{"formula": "platinum", "sg": "Fm-3m", "case": "interstitial B at the 60° dislocation with Burgers vector b = 1/2⟨110⟩, dislocation with b = 1/2⟨110⟩ lying along ⟨110⟩ in the (111) slip plane, defect–image distance 8.3 Å along the line", "xc": "GGA-PBEsol", "shortest bond length of B at the dislocation core [Å]": 2.08, "net charge of B at the dislocation core from Löwdin population analysis [e]": -0.78, "core-centre distance of the minimum-energy site [Å]": 4.3, "excess Voronoi volume of its most stable site in the clean dislocation core [%]": 4.4}
{"formula": "germanium", "sg": "Fd-3m", "case": "interstitial boron atom at a 30° Shockley partial dislocation, Burgers vector 1/6⟨112⟩, line along ⟨110⟩, glide plane (111), core structure: glide set, with its core atoms paired along the line, one defect per 16.1 Å of line", "xc": "r²SCAN", "d_NN(B) at the dislocation core, q = -1 [Å]": 1.99, "Loewdin partial charge of the boron atom at the dislocation core, for overall defect charge -1 [e]": -0.64, "core-centre distance of the minimum-energy site, charge -1 [Å]": 1.1, "ΔV/V (Voronoi) of its most favorable site in the clean core (q = -1) [%]": 1.4}
{"formula": "GaSb", "sg": "F-43m", "case": "B on Ga's site at the Ga core of the 90° Shockley partial, Burgers vector 1/6⟨112⟩, line along ⟨110⟩, glide plane (111), core structure: glide set, with the double-period reconstruction, one defect per 17.3 Å of line", "xc": "r²SCAN", "nearest-neighbor distance of B in bulk, q = 0 [Å]": 2.37, "Löwdin atomic charge on B in the bulk (q = 0) [e]": -0.61, "V_rel in bulk (charge state 0) [Å^3]": -25.3}